Ta5ReRu4 (R-3m) | PBE | magnetic moment per atom 0.0 μB per atom